Calculated properties

Q: What does r2SCAN give for the (11-20) surface of SnGeSi in P3m1 (4.2 Å film, hydrogen-capped)?
A: The electron affinity χ is 2.96 eV.

Q: What does LDA give for a neutral Se-on-S antisite (site 4 of 4) in In8TeSeS6 in Cm (32-atom cell, from the pure elements) (remark: doubtful: it includes the strain energy of another functional's geometry)?
A: The formation energy E$_f$ is 0.21 eV.

Task: estimate the optB88-vdW result for a two-dimensional crystal of MoWSe$_3$Te in #26 (1 layer).
Answer: heat of formation -0.37 eV/atom

Task: estimate the PBE result for the (110) surface of chalcopyrite CuInSe2 in I-42d (4.2 Å film).
Answer: calculated min. direct gap 1.204 eV
In the lab, bulk CuInSe2 (I-42d) shows a band gap of 1.04 eV (298 K).

Task: estimate the MACE-MPA-0 (machine-learned potential) result for a neutral Mo monovacancy (VMo) (next to 6 Te) in Mo$_2$SeTe$_3$ in #156 (24-atom cell, from the pure elements) (remark: doubtful: it includes the strain energy of another functional's geometry).
Answer: formation energy E$_f$ 2.10 eV

Q: What does rev-vdW-DF2 give for MoW$_3$S$_4$TeSe$_3$ in #6?
A: The heat of formation is -0.70 eV/atom.

Q: What does HSE06 give for silicon (Si)?
A: The calculated bandgap energy is 1.19 eV.
As measured, it has a band gap of 1.12 eV (adamantine, 300 K).

Task: estimate the r2SCAN result for CdO in F-43m.
Answer: G$_{VRH}$ 15.64 GPa, VRH-averaged elastic modulus E 44.77 GPa, elastic tensor component C$_{11}$ 116.2 GPa, elastic tensor component C$_{12}$ 104.0 GPa, elastic tensor component C$_{44}$ 28.81 GPa and Poisson's ratio (Voigt–Reuss–Hill average) 0.431

Q: What does PBE0@PBE give for a two-dimensional crystal of Sb$_4$SeTe$_5$ in #8 (2 layers)?
A: The calculated min. direct gap is 1.040 eV.

Q: What does PBE+D3(BJ) give for Si2Se3S in Cm?
A: The avg. distance from Se to its 2 NNs is 2.294 angstrom and the avg. distance from S to its 2 NNs is 2.156 angstrom.

Task: estimate the r2SCAN result for a neutral N interstitial in WMo2C3 in P-6m2 (24-atom cell, from the pure elements).
Answer: formation energy E$_f$ 3.84 eV

Q: What does PBE+D3(BJ) give for a two-dimensional crystal of Sb$_4$As$_3$Br$_3$ in #12 (1 layer)?
A: The heat of formation is -0.16 eV/atom.

Task: estimate the PBE result for La8O8TeSSe2 in C2/m (remark: doubtful).
Answer: m$_e$* 0.95 m₀

Task: estimate the PBE+D3(BJ) result for a neutral S monovacancy (VS) (site 2 of 2) in WSSe in #187 (36-atom cell, from the pure elements).
Answer: formation energy E$_f$ 3.61 eV

Q: What does LDA give for Sb substituting for Ti in a sheet of TiTe2 (14.3% Sb)?
A: The workfunction is 5.02 eV.

Task: estimate the PBE result for the (110) surface of LiNiCdIn in F-43m (4.5 Å film).
Answer: density of states N(E) averaged over approximately E$_F$ ± 0.2 eV 0.641 states/eV per atom

Q: What does PBEsol+D3 give for a (11$\bar{2}$0)-oriented surface of Zn$_2$CdSSe$_2$ in #156 (10.1 Å film) (remark: doubtful: it includes the strain energy of another functional's geometry)?
A: The γ$_{surf}$ is 0.69 J m⁻².

Task: estimate the HSE06@PBE result for a (0 0 1)-oriented surface of baddeleyite-type hafnium oxide (13.2 Å film).
Answer: electron affinity χ 2.77 eV
As measured, HfO2 (phase not stated) has an electron affinity of 2.7 eV.

Task: estimate the LDA result for scandium ruthenium carbide (Sc$_3$RuC$_4$) in #71 (remark: doubtful: it includes the strain energy of another functional's geometry).
Answer: heat of formation -0.61 eV/atom

Q: What does PBE give for a (001) film of Ta (about 10 Å thick, with Fe for the outermost Ta) (remark: doubtful)?
A: The mean nearest-neighbor separation is 2.679 angstrom, the z$_{max}$ − z$_{min}$ of the atomic positions is 7.252 angstrom and the nearest-neighbor distance between a substituted site and the rest of the film is 2.604 angstrom.

Task: estimate the rev-vdW-DF2 result for Cr2Cl3Br3 in R3 (remark: doubtful).
Answer: m$_e$* 2.32 m₀

Q: What does MEAM (force field) give for a (0001)-oriented surface of Ni3Ti-type Pd$_3$Ti (4.5 Å film)?
A: The γ$_{surf}$ is 2.02 J m⁻².

Q: What does PBEsol give for the (100) surface of YAgTe2 in P-421m (13.8 Å film)?
A: The electron affinity χ is 4.52 eV.

Q: What does PBE give for a substitutional C impurity at the P site (CP) (next to 6 Al) in scandium aluminum phosphide (ScAl$_2$P$_3$) in #187 (1 in 12)?
A: The ΔE$_{sub}$ is 2.62 eV.

Q: What does PBEsol give for a substitutional Ge impurity at the P site (GeP) in FePI in #31 (1 in 8) (remark: doubtful: the moment doesn't fit the electron count, so bands are partly filled on this k-mesh)?
A: The net spin magnetic moment per cell is 0.852 Bohr magnetons and the largest atomic spin magnetic moment is 0.290 Bohr magnetons.

Task: estimate the r2SCAN result for a substitutional Cl impurity at the Se site (ClSe) (site 1 of 2) in Zn$_3$S$_2$Se in #156 (1 in 8).
Answer: ΔE$_{sub}$ 1.60 eV

Q: What does LDA give for a sheet of CdI2-type FeBr2 in P-3m1 (4 layers)?
A: The density of states N(E) averaged over approximately E$_F$ ± 0.2 eV is 1.266 states/eV per atom, the degree of spin polarisation around E$_F$ is -100 % and the largest atomic spin magnetic moment is 3.328 Bohr magnetons.

Q: What does HSE06@PBE give for a two-dimensional crystal of tungsten molybdenum telluride (WMoTe$_4$) in #59 (1 layer)?
A: The calculated bandgap energy is 1.60 eV.

Task: estimate the PBE+D3(BJ) result for a sheet of ZrSnS2Se2 in Pm (1 layer).
Answer: heat of formation -0.83 eV/atom

Q: What does PBE0@PBE give for a neutral W-on-Mo antisite (WMo) (next to 3 S and 3 Se) in MoWSSe$_3$ in #8 (24-atom cell)?
A: The calculated widest gap in the density of states around E$_F$ is 1.959 eV and the calculated HOMO-LUMO gap is 1.959 eV.

Q: What does PBEsol give for Sc substituting for Ca in CaCdPb in P-62m (11.1% Sc)?
A: The a-axis lattice constant is 7.701 angstrom, the lattice parameter c is 4.678 angstrom, the ⟨d$_{NN}$⟩ (dopant site, 15-fold coordination) is 3.564 angstrom and the relative variation of the volume per atom is -1.115 %.

Task: estimate the MACE-MPA-0 (machine-learned potential) result for cobalt iridium silicide (CoIr$_3$Si$_4$) in #6.
Answer: G$_{VRH}$ 87.88 GPa, VRH-averaged elastic modulus E 228.2 GPa, highest phonon frequency at q = 0 for the cell used in the calculation 448.0 cm^-1 and ΔH$_{mix}$ relative to IrSi (Pnma) and CoSi (Pnma) 5.737 meV atom⁻¹